| crystal | symmetry | case | measured | functional | independent-particle refractive index n(λ → ∞) from the HSE06 band structure | zero-frequency IPA birefringence from the HSE06 band structure |
|---|---|---|---|---|---|---|
| ScGaO₃ | P6₃cm | wavelength: 589 | - | HSE06 with independent particles, at long wavelengths | 1.91 | 0.019 |
| MgPd₃O₆ | Cmmm | wavelength: 193 | - | HSE06 with independent particles, at long wavelengths | 2.85 | 0.206 |
| wurtzite zinc sulphide | P6₃mc | wavelength: 193 | ZnS (phase not stated): refractive index = 2.37 (mean index); ZnS (wurtzite, P63mc): size of the birefringence = 0.004 (single crystal, at 1400 nm) | HSE06 with independent particles, at long wavelengths | 2.22 | 0.016 |
| β-TaON | P21/c | wavelength: 193 | - | HSE06 with independent particles, at long wavelengths | 2.58 | 0.176 |
| MnAl₃Sb₃Se | R3m | wavelength: 248 | - | HSE06 with independent particles, at long wavelengths | 2.88 | 0.037 |
| LiAgF₄ | C2/c | wavelength: 193 | - | HSE06 with independent particles, at long wavelengths | 1.72 | 0.251 |
| Ga₄GeSiTe₂ | I4̄2m | wavelength: 248 | - | HSE06 with independent particles, at long wavelengths | 3.32 | 0.014 |
| IrGaSi6 | R-3 | wavelength: 193 | - | HSE06 with independent particles, at long wavelengths | 4.39 | 0.152 |
| Bi₃NbO₇ | C222₁ | wavelength: 193 | - | HSE06 with independent particles, at long wavelengths | 2.36 | 0.040 |
| palladium dioxide (PdO₂) | Pnma | wavelength: 248 | - | HSE06 with independent particles, at long wavelengths | 2.94 | 0.403 |
| CsSi₈H | P2₁/m | wavelength: 193 | - | HSE06 with independent particles, at long wavelengths | 3.06 | 0.050 |
| CuNbO3 | R-3c | wavelength: 193 | - | HSE06 with independent particles, at long wavelengths | 2.57 | 0.000 |